First-principles data

1. α-Ga₂O₃ (R-3c) with Nb/(Nb+Ga) = 3.12% (1.3×10²¹ cm⁻³), periodic dopants in charge state q = 0, undoped lattice parameters from r2SCAN, w/o SOC: HSE06 on r2SCAN geometries (remark: not checked against measurements) majority-channel Nb d-level centroid in the conduction band, E − E_VBM 6.37 eV, bottom of the majority-spin niobium d band within the conduction band above the valence-band edge 6.34 eV, upper band edge of the majority-channel Nb d states in the conduction band relative to the VBM 6.38 eV, majority-channel occupation of the conduction-band Nb d level 0.0 %, Nb-projected weight of the spin-majority Nb d states in the conduction band 79 %
2. 2H-MoTe₂ (space group P63/mmc) doped with 1.6×10²¹ cm⁻³ niobium occupying 12.5% of the molybdenum sites, layered crystal in bulk form, neutral dopant superlattice, r2SCAN+rVV10 cell parameters of the undoped host, SOC excluded: TASK on r2SCAN+rVV10 geometries (remark: not checked against measurements) majority-channel Nb d-level centroid in the conduction band, E − E_VBM 2.31 eV, bottom of the majority-spin niobium d band within the conduction band above the valence-band edge 2.05 eV, upper band edge of the majority-channel Nb d states in the conduction band relative to the VBM 2.55 eV, majority-channel occupation of the conduction-band Nb d level 0.0 %, Nb-projected weight of the spin-majority Nb d states in the conduction band 40 %